| formula | symmetry | theory | remark | highest spin moment of any atom [μB] |
|---|---|---|---|---|
| L21 Co2FeGe | - | LAK | - | 3.121 |
| triple perovskite Sr3NiTa2O9 | - | r2SCAN | - | 1.700 |
| monoclinic Ca3Co3In | Pm | PBE | - | 1.170 |
| Ba2TiRuO6 | Fm-3m | PBE | doubtful | 1.070 |